formula  symmetry  case  functional  calculated Eg [eV]
Mg3Ir2RhGa3  P-62m  (10-10) surface, 12.6 Å film  DFT (PBEsol)  0.00